Calculated properties

single Cu-for-Al substitution in the terminating Al plane of NiAl(100) | BEEF-vdW on rescaled rev-vdW-DF2 geometries (remark: the same calculation in rev-vdW-DF2 missed its lab check on pure metals) | E_seg (vs. equivalent site 5.7 Å deep, negative when this site is preferred) -0.95 eV
reaction Si₃H₈* → SiH₃SiH₂* + SiH₃* on Si-terminated tetragonal MoSi₂(112) precovered with 6.5 Br per nm², simulation cell of 1.24 nm² in the surface plane | r2SCAN+rVV10//rev-vdW-DF2 (remark: the same calculation in rev-vdW-DF2 missed its lab check on clean surfaces' barriers; the surface itself rearranges; the layer has a lower arrangement that the search missed; the barrier may be too high, as the path starts above the reactants' lowest state; the layer rearranges into a higher form than its reference, and a lower one may exist) | transition-state energy relative to the adsorbed reactant 1.82 eV
BAs:O (F-43m, [O] = 1.1×10²¹ cm⁻³, 3.12% of the As sublattice), ordered uncharged dopants of point symmetry mm2, r2SCAN-optimized lattice of the undoped material, spin-orbit effects ignored | LAK on r2SCAN geometries (remark: not checked against measurements; another form is close in energy, and other methods may prefer it; one dopant per cell can't show mixed charge states) | number of mobile carriers per dopant in the bands of the host 0.00
zinc-blende ZnS(110), with one H2S for each top Zn, a third of them split into SH and H, Cl atom (in Cl3Ti; bonded to Ti; one of 3 alike) of the adsorbed product of the step S-H* + TiCl4 → S-TiCl3* + HCl, coverage 0.82 per nm² | r2SCAN ΔSCF on r2SCAN+rVV10 geometries (remark: its lab check passed, but had no case like this; the surface is metastable, as it has a lower form; the product may have lower forms) | Cl 2p3/2 binding energy (referenced to the vacuum level of the adsorbate-free surface, calibrated to one measured line) 203.89 eV
amorphous In-Ga-Zn-O (In:Ga:Zn = 3:2:1), O atom (neighbours In at 2.10 Å (which has 6 O), In at 2.18 Å (6 O), In at 2.19 Å (5 O), In at 2.64 Å (6 O)), pristine structure from quench run 8, 1 eV line broadening, absolute energy scale set by the measured peak of ZnO | r2SCAN with half a core hole (remark: such values missed their lab check; a learned potential made the glass) | O K-edge XANES onset energy at σ = 0.25 Mb 531.08 eV | O K-edge XAS intensity-weighted average energy (IWAE, 528–548 eV) 538.28 eV | O K-edge NEXAFS peak position (1st of 2) 533.2 eV | hν at the 2nd of 2 O K-edge absorption maxima 539.7 eV
rearranged amorphous Al₂O₃ with OH, then modified by adding 3.6 HCl per nm², recoil ejection of AlCl(OH2) from the surface, outward momentum normal to the surface imparted to the entire AlCl(OH₂) moiety, attached via 3 Al–O bonds with its Al lying 1.47 Å beneath the topmost atom, 1.11 nm² simulation cell, 0 K | r2SCAN molecular dynamics (remark: not checked against measurements; a learned potential made the glass) | estimated kinetic energy of outward center-of-mass motion of escaped AlCl(OH)₂(ClH) for a recoil of 14.79 eV 3.08 eV | estimated kinetic energy of outward center-of-mass motion of escaped AlCl₂(OH)(OH₂) for a recoil of 17.26 eV 3.61 eV
HZO (Pc), interstitial N, total spin moment of 1 μB in the +4 charge state and 0 μB in the +3 charge state, with a metastable structure in the +4 charge state | HISS (remark: one charge is never the lowest (negative U); from an extrapolated curve; such values missed their lab check) | structural relaxation energy of the q = +4 state from the atomic positions of the q = +3 state 1.34 eV | S (q = +4, from the q = +3 geometry) 42
bare Ru(0001) slab, C atom (bonded to 2 H, O and C; one of 3 alike) of intact adsorbed (3-aminopropyl)triethoxysilane, θ = 0.63 nm⁻² | r2SCAN+rVV10 | minimum bond distance r_min(C–H) 1.09 Å | d_max(C–H) 1.10 Å | interatomic distance between bonded C and O atoms 1.45 Å | C–C bond length 1.50 Å | height h above the top non-H atom of the adsorbate-free slab 3.0 Å
reaction Co(Me-amd)2* → Co(Me-amd)* + Me-amd* on Si-terminated CoSi2(111) precovered with 8.1 H per nm², 1.49 nm² cell, Me-amd: N,N'-dimethylacetamidinate | harmonic transition-state theory on optB88-vdW//rev-vdW-DF2 (remark: the same calculation in rev-vdW-DF2 missed its lab check on clean surfaces' barriers; it may split as it lands; the layer has a lower arrangement that the search missed; the saddle has no imaginary mode on a rigid slab; may be too fast, as any rise to the separated fragments isn't counted) | 200 °C forward rate constant, log10(k/s⁻¹) 5.8 | 300 °C forward rate constant, log10(k/s⁻¹) 6.9 | 400 °C forward rate constant, log10(k/s⁻¹) 7.6
diamond cubic silicon (Fd-3m), interstitial C, +1 charge state with 1 unpaired e⁻ | HSE06 (partly with r2SCAN force constants) + T-matrix (remark: not checked against measurements; leaves out scattering by the defect's spin or reorientation; from a small supercell, whose images affect the defect strongly) | lowest resonant phonon-scattering frequency, sharp or broad, from the scattering phase shifts 2.6 THz
magnesium and titanium co-doped Al₀.₇₅Sc₀.₂₅N, rocksalt phase, at 8.33% and 8.33% of the cation sites, respectively, stress-free, Al₂₈Sc₁₂Ti₄Mg₄N₄₈ SQS supercell, one configuration | HSE06 on r2SCAN+rVV10 geometries (remark: this method missed its lab check) | theoretical bandgap (counting any defect levels) 1.9 eV
zinc-blende gallium phosphide (F-43m), Ga antisite on the P site, charge 0, spin 1, about C3v symmetry, nucleus: Ga with 4 P at 2.36 to 2.37 Å, 5.96 Å from the atom with the most spin, mean of 6 alike | HSE (remark: the ground state is unsure; the isotropic part lacks core polarization) | gallium-69 contact hyperfine constant 17.7 MHz | ⁶⁹Ga anisotropic hyperfine parameter b (A∥ = a + 2b) 3.02 MHz
a-SiO₂ (normal density, bond-switching model), one Cl2 molecule | transition-state theory on r2SCAN on r2SCAN+rVV10 geometries (remark: not checked against measurements; the glass is a bond-switching model; uncertain by an order of magnitude or more; a real film may be far more permeable) | log10 of the permeation coefficient in mol/(m·s·Pa) (low-pressure limit, 200 °C, median of 5 cells) -38.0 | log10 of the permeation coefficient in mol/(m·s·Pa) (low-pressure limit, 400 °C, median of 5 cells) -31.4 | log10 of the permeation coefficient in mol/(m·s·Pa) (low-pressure limit, 900 °C, median of 5 cells) -24.6
tetragonal germania, substitutional Mo impurity at the Ge site, spin magnetic moments of 1 and 2 μB in charge states +1 and 0, respectively | r²SCAN (remark: such energies were too low in their lab check) | vertical optical ionization energy, electron to the conduction band, initial charge state 0 1.49 eV | vertical emission energy for radiative capture of a hole by the defect in charge state 0 1.02 eV
bare Ge(100), with buckled dimers (p(2×2)), C atom (bonded to H, 2 C and Co; one of 5 alike) of intact adsorbed CoCp(CO)2, coverage 0.78 per nm² | r2SCAN ΔSCF on r2SCAN+rVV10 geometries (remark: not checked against measurements; less sure, as electrons probably drifted into a level that the hole pulls down) | core-level C 1s binding-energy shift (relative to C bonded to H, 2 C and Co in gaseous CoCp(CO)2) -0.52 eV | final-state (screening) part of the C 1s shift (relative to C bonded to H, 2 C and Co in gaseous CoCp(CO)2) -1.99 eV
Ga₂O₃ in the amorphous phase, Ga atom (bonded to 5 O; 3.48 Å from the defect) at an O vacancy (charge +2; the missing O was bonded to 3 Ga; nearest metals Ga at 1.9 Å, Ga at 2.1 Å, Ga at 2.4 Å, Ga at 3.5 Å and Ga at 3.5 Å) | LAK on r2SCAN geometries (remark: such values missed their lab check; a learned potential made the glass) | C_Q(⁷¹Ga) 15.8 MHz
Nb₄N₃ (I4/mmm), substitutional Au impurity at the Nb site, most stable of the symmetry-inequivalent sites, chemical-potential limits from the pure elements or the onset of spontaneous vacancies, other compounds neglected | optB86b-vdW on r2SCAN geometries (remark: not checked against measurements) | defect formation energy of dissolved Au, Nb-rich chemical potentials, bulk Au reference 3.70 eV | defect formation energy of dissolved Au, N-rich chemical potentials, bulk Au reference 1.69 eV
amorphous SiO₂ with one OH group per six Si atoms (Si₃₆O₇₅H₆ model), reaction Si-OH + HBr → Si-Br + H2O of one molecule with one Si-OH bond, one typical bond, r(Si–O) = 1.61 Å, CN(attacked Si) = 4 O, CN(leaving O) = 1 H + 1 Si, θ at O = 125° relative to the bond | PBE0-D3(BJ) on r2SCAN+rVV10 geometries (remark: the same calculation in r2SCAN+rVV10 missed its lab check on reaction energies; the glass is a bond-switching model) | overall reaction energy from the separated molecule and glass to the reacted glass and gaseous by-product (negative if exothermic) 0.36 eV
O vacancy decorated with NH near the interface of amorphous Al₂O₃ on amorphous SiO₂, 0.6 Å into the a-Al₂O₃ from interface 1 | r²SCAN (remark: one site in one model; not checked against measurements) | free-radical NH binding energy (positive for binding), total charge +1 unchanged 5.32 eV | free-radical NH binding energy (positive for binding), total charge 0 unchanged 6.14 eV | BE vs. free NH radical (mid-gap EF in a-Al₂O₃, positive = bound) 6.14 eV | NH binding energy Eb (vs. free radical, EF at the a-Al₂O₃ CBM, positive = bound) 6.14 eV
cleavage of the Si-N bond in Si(NH₂)₃-NH₂ (a Si3N4 model cluster) by aqueous F⁻, etchant 1 mol dm⁻³, 1 additional explicit solvent water, associative mechanism | B3LYP-D4/C-PCM (remark: this method missed its lab check; with so few waters the barrier may be far off; ωB97M-V's Si-N barriers are far below those from measured etch rates) | Gibbs free energy at 25 °C of the upper point relative to the lower point (points taken from the ωB97M-V barrier) 76.6 kJ mol⁻¹
single Mn adatom at a close-packed step on vicinal V(110) | GGA-PBEsol (remark: the same calculation in r2SCAN+rVV10 missed its lab check on barriers; the program warned about an electronic state; functionals disagree on its spin) | Schwoebel barrier for hopping over the step edge (descent saddle less terrace saddle) 0.995 eV
WN (Pm-3m), S trapped at a vacancy of W, S next to 3 W and 3 N, host N displaced off the lattice sites | r²SCAN | energy quantum of the softest of the three localised sulfur vibrations with the host held fixed 27 meV | S LVM energy (middle of 3 modes, fixed host) 44 meV | vibrational quantum hν of S in a rigid host (stiffest of three modes) 69 meV
heavily doped InGaZnO₄ (R3m) in which 1.4×10²¹ rhenium atoms per cm³ replace 11.1% of the indium atoms, crystal with separate Ga and Zn layers, neutral dopants in a periodic supercell, undoped r2SCAN lattice parameters, without SOC | r²SCAN (remark: the same calculation in HSE06 missed its lab check) | theoretical Δ(EC − EV) on doping for the host-like band edges 0.028 eV
gaseous nitrogen trifluoride (NF3), F atom (bonded to N; one of 3 alike), molecule in isolation | all-electron r2SCAN ΔSCF on r2SCAN+rVV10 geometries | F 1s core-electron binding energy shift (ΔCEBE) relative to F bound to H in an isolated HF molecule 0.48 eV
Zn₃MgSe₄ (P-43m), interstitial N, ordered alloy | HSE (remark: a lower state may be missing; the host's gap may be too narrow; this method missed its lab check) | (+1/0) donor level above the valence band 0.73 eV | (+1/0) donor level below the conduction band 1.90 eV | (0/-1) acceptor level above the valence band 1.78 eV | (0/-1) acceptor level below the conduction band 0.86 eV
SiHCl₃ adsorbate on the NiSi(111) slab with mixed Ni–Si termination and a pre-existing adlayer of 1.7 CH₂CHCH₂ units per nm², simulation cell of 1.16 nm² in the surface plane | rev-vdW-DF2 (remark: this method missed its lab check on clean surfaces) | adsorbate binding energy (negative = attractive) -0.44 eV | E_ads − E_ads(clean surface), positive if weaker -0.04 eV
substitutional Mn on Al sites at the RuAl(110)/3C-SiC(111) interface (Si-terminated SiC), solute occupying the most compressed Al site, one per 1.64 nm², surface cells matched 13:20, rotated by 16.1°, SiC strained 0.8% and -1.3% | r²SCAN (remark: not checked against measurements; an idealized interface, with no sites tried inside the SiC) | solute binding energy relative to a substitutional site in bulk RuAl, negative if bound 0.07 eV
aqueous Si(CH₃)(OH)₂-NHSiH₃ + H₂F₃⁻ reaction (Si–N cleavage, SiCN cluster model), 3 added explicit waters, c(etchant) = 1 mol/L, along the associative path | r2SCAN-D4/SMD//B3LYP-D4 (remark: this method missed its lab check) | ΔG of the reactant complex vs. separated reactants (25 °C) 4.3 kJ mol⁻¹ | activation free energy from the separated reactants to the first transition state (Si–F bond formation) at 25 °C 49.9 kJ mol⁻¹ | ΔG of the adduct intermediate with respect to the separate reactants at 25 °C 0.0 kJ mol⁻¹ | ΔG of the product complex vs. separated reactants (25 °C) -45.9 kJ mol⁻¹
SiHCl₃(a) → SiCl₃(a) + H(a) on Ti₅Si₃(0001)-Si/Ti | rev-vdW-DF2 (remark: this method missed its lab check; the program warned about an electronic state; it probably has a faster way to split) | transition-state energy relative to the adsorbed reactant 0.30 eV | transition-state level on the energy profile, with the gas-phase reactant as zero -2.32 eV
W thermal ALD on W(110) with W(C₆H₆)₂ as the precursor and (CH₃)₃CNH₂ as the co-reactant, doses: 10 Pa for 2 s then 100 Pa for 10 s, with 5 s purges | a mean-field microkinetic model on RPBE//rev-vdW-DF2 (worse than guessing on published processes) (remark: this model missed its lab check; the model has no sink for the precursor's carbon, so any that stays limits growth; no growth of W, with solid WC favoured; that may be false, as this functional puts deposition too far uphill) | net W GPC at 300 °C 0.00 atoms/nm² | net W GPC at 400 °C 0.0054 atoms/nm²
Si-H bond oxidation of an edge SiH-H on an H-terminated ten-silicon cage cluster representing Si(100), by aqueous H₂O₂ with HCl, 1 mol dm⁻³ preassociated etchant, 3 further water molecules treated explicitly, oxidation in one elementary step | LC-ωPBE-D3(BJ)/SMD//B3LYP-D4 (remark: this method missed its lab check) | ΔG of the reactant complex vs. separated reactants (25 °C) 24.1 kJ mol⁻¹ | activation Gibbs energy ΔG‡ with respect to separated reactants, Si–O and H–O bonds forming, Si–H and O–O bonds breaking, H transfer, 25 °C 160.8 kJ mol⁻¹ | ΔG of the product complex vs. separated reactants (25 °C) -401.1 kJ mol⁻¹
unsaturated bond on a Si atom bonded to three N atoms, close to the interface of Si₃N₄ on GaN(1-100), 4.5 Å into the amorphous Si3N4 from interface 1, total charge 0, reaction: Si• + H2 → Si-H + H | HSE (remark: one path at one site in one model; the released atom ends up bonded, not free; not checked against measurements) | EIS relative to neutral DB + H₂(g) 0.57 eV | ETS − E(DB⁰) − E(H₂, gas) 1.07 eV